Computed values

1. 2H-MoTe<sub>2</sub> (P63/mmc) with a substitutional N_Te density of 4.1×10²⁰ cm⁻³ (1.56% of the Te sublattice), bulk layered structure, periodically repeated neutral impurities, r2SCAN+rVV10 lattice of the pure host, spin-orbit coupling not included: TASK on r²SCAN+rVV10 geometries (remark: not checked against measurements; its carriers are neither clearly free nor bound; the valence band edge is ill-defined) energy of the lowest minority-spin VBM-derived level relative to the undoped VBM -0.244 eV, lowest E<sub>v</sub> sublevel spectral weight (minority spin) 46 %, shift of the second-lowest minority-spin VBM-derived level upon doping 0.327 eV, VBM spectral weight in the second lowest of its split levels (minority spin) 50 %
2. a-La<sub>2</sub>Si<sub>2</sub>O<sub>7</sub>, reaction Si-O + NH3 → Si-NH2 + H-O of one molecule with one Si-O bond, for cleavage of one typical Si–O bond of length 1.71 Å, Si center bound to 4 O, departing O bound to 2 Si and 1 La, angles at O of 88° and 127° to the bond: r²SCAN+rVV10 (remark: not checked against measurements; a learned potential made the glass; other bonds change too; the search is unsure in glasses with a metal; includes a lasting rearrangement of the glass) pre-reactive complex energy relative to the separated reactants (free molecule and empty glass) 0.46 eV
3. amorphous In-Ga-Zn oxide (In:Ga:Zn = 3:2:1), O atom (bonded to 2 In and 1 Ga at 1.81 to 2.23 Å), defect-free, quenched sample 3: HSE06 on r²SCAN geometries (remark: such values missed their lab check; a learned potential made the glass) electric quadrupole coupling constant C_Q of the O-17 nucleus 4.21 MHz
4. polar orthorhombic (Pca21) HfO2 with Sr on 6.25% of the cation sites and Mo on 6.25% of the cation sites, stress-free, one quasi-random Hf28Sr2Mo2O64 cell, uniform polarization reversal with the polar and spacer layers swapping roles: DFT-LDA (remark: the same calculation in r2SCAN+rVV10 missed its lab check; real films switch at far lower fields) E<sub>c</sub> (intrinsic, max. path slope, forward) 8.8 MV/cm, theoretical intrinsic coercivity from the steepest slope of the polarization-reversal path, backward 12.6 MV/cm
5. fluorinated (-111) face of monoclinic-phase HfO<sub>2</sub> carrying 18.3 fluorine atoms per square nanometer, surface Hf atom (bonded to 4 F and 4 O; 2.2 Å below the adsorbate-free surface's top heavy atom) beside intact adsorbed H2S, coverage 0.76 × 10¹⁴ cm⁻²: r²SCAN on r²SCAN+rVV10 geometries (remark: the surface is metastable, as it has a lower form; a bond of the surface opens) ground-state Bader charge of Hf 2.73 e, QTAIM charge of Hf in the presence of the core hole, including the hole's charge 2.92 e
6. Si(001) channel with La-doped HfO<sub>2</sub>/SiO<sub>2</sub> as gate dielectric, O atom (bonded to 1 Si at 1.59 Å and 1 La at 2.25 Å with an angle of 143°; 3.7 Å from the defect's centre; 0.6 Å into the amorphous SiO2 from the SiO2/HfO2 interface nearest the channel's upper face) at an O vacancy with added H (charge +1; at the SiO2/HfO2 interface nearest the channel's upper face) in a stack: HSE06 ΔSCF (remark: atoms' shifts narrowly missed their lab check; one small model of the interface; includes a wider rearrangement of the stack; atoms move off their sites) E<sub>B</sub>(O 1s, with defect) − E<sub>B</sub>(O 1s, same atom without defect) -2.05 eV
7. surface step Rh(CH<sub>2</sub>CHCH<sub>2</sub>)(CO)<sub>2</sub>* → Rh(CH<sub>2</sub>CHCH)(CO)<sub>2</sub>* + H* on the Si-terminated (011) facet of MnP-structured RhSi (axis convention b < a < c) at 12.6 Si/nm² precoverage, cell cross-section 1.58 nm^2: optB88-vdW//rev-vdW-DF2 (remark: the same calculation in rev-vdW-DF2 missed its lab check on clean surfaces' barriers; the surface itself rearranges; the search may have missed a lower arrangement of the layer; it binds differently on the clean surface) transition-state destabilisation relative to the clean surface, both energies referenced to the gas (positive = less stable) 0.58 eV
8. monoclinic ZrO2 in P21/c, Tc on Zr's site, net spin 2 μB at charge -3 and 1 μB at charge -4, in a metastable form at charge -3: DD-r²SCAN + one-dimensional multiphonon theory with HSE06 coupling (remark: one charge is never the lowest (negative U); the carrier changes its orbital on the way; one vibration describes it poorly; from an extrapolated curve; the repulsion is overstated; such values missed their lab check badly, and real capture can be far faster) direct NMP electron capture cross section, 300 K, charge state -3 2.1e-22 cm²